Within r²SCAN + Landauer transport, B at the Σ11 [11̄0] symmetric tilt grain boundary with (113) boundary plane in fcc Cu (interstitial segregant, 4.72 atoms/nm² of boundary) (remark: this method missed its lab check on pure metals' clean boundaries; may not be converged) is found to have a ΔγGB (specific resistance change from the clean GB) of 0.3 fΩ m², a RA of 0.365 fΩ m², a ⟨R⟩, average electron reflection probability of 29.3 % and a specific Landauer conductance (per unit area) of 0.8019 ×10¹⁵ S/m².

P at the Σ5 (310)[001] symmetric tilt grain boundary in bcc Mo (interstitial segregant, 3.19 atoms/nm² of boundary) was studied in LAK + Landauer transport (remark: the same calculation in r2SCAN missed its lab check on pure metals' clean boundaries; the solute changed the boundary's structure; may not be converged), where its ΔγGB (specific resistance change from the clean GB) equals 0.165 fΩ m², its RA equals 0.868 fΩ m², its ⟨R⟩, average electron reflection probability equals 50.7 % and its specific Landauer conductance (per unit area) equals 0.5838 ×10¹⁵ S/m².

the B-doped Σ9 (221)[11̄0] symmetric tilt grain boundary in fcc Rh (interstitial segregant, 1.15 atoms/nm² of boundary) was studied in PBEsol + Landauer transport (remark: the same calculation in r2SCAN missed its lab check on pure metals' clean boundaries; may not be converged), where its ΔγGB (specific resistance change from the clean GB) equals 0.015 fΩ m², its RA equals 0.422 fΩ m², its ⟨R⟩, average electron reflection probability equals 48.6 % and its specific Landauer conductance (per unit area) equals 1.153 ×10¹⁵ S/m².

Si at the (112̄1)[11̄00] symmetric tilt grain boundary in hcp Ru (substitutional (Ru replaced), solute loading 1.19 atoms per nm²) was studied in r²SCAN + Landauer transport (remark: this method missed its lab check on pure metals' clean boundaries; may not be converged), where its ΔγGB (specific resistance change from the clean GB) equals 0.089 fΩ m², its RA equals 0.485 fΩ m², its ⟨R⟩, average electron reflection probability equals 43.2 % and its specific Landauer conductance (per unit area) equals 0.8900 ×10¹⁵ S/m².

Σ3 (112)[11̄0] symmetric tilt grain boundary of CsCl-structured RuAl with substitutional W on Al sites (GB solute coverage = 4.59 atoms nm⁻²) was studied in LAK + Landauer transport (remark: the same calculation in r2SCAN missed its lab check on pure metals' clean boundaries; may not be converged), where its ΔγGB (specific resistance change from the clean GB) equals 0.526 fΩ m², its RA equals 1.22 fΩ m², its ⟨R⟩, average electron reflection probability equals 62.5 % and its specific Landauer conductance (per unit area) equals 0.5112 ×10¹⁵ S/m².

C at the Σ7 (321)[-111] symmetric tilt grain boundary in fcc Ir (interstitial, 1.21 solute atoms per nm²) was studied in LAK + Landauer transport (remark: the same calculation in r2SCAN missed its lab check on pure metals' clean boundaries; may not be converged), where its ΔγGB (specific resistance change from the clean GB) equals -0.079 fΩ m², its RA equals 0.738 fΩ m², its ⟨R⟩, average electron reflection probability equals 59.2 % and its specific Landauer conductance (per unit area) equals 0.8030 ×10¹⁵ S/m².

Within PBEsol + Landauer transport, NiAl (CsCl structure) Σ3 (112)[11̄0] STGB containing interstitial O (GB solute coverage = 4.98 atoms nm⁻²) (remark: the same calculation in r2SCAN missed its lab check on pure metals' clean boundaries) is found to have a ΔγGB (specific resistance change from the clean GB) of 0.588 fΩ m², a RA of 0.869 fΩ m², a ⟨R⟩, average electron reflection probability of 47.7 % and a specific Landauer conductance (per unit area) of 0.5489 ×10¹⁵ S/m².